According to DFT (PBEsol), Pd13Si2 (P-1) has a ΔEf of -0.3 eV atom⁻¹.